First-principles data

Task: estimate the HSE06 with spin-orbit coupling result for Cs3Cu3Sb2 (R-3m).
Answer: excess of the least direct gap over the band gap with spin-orbit coupling in HSE06 0.01 eV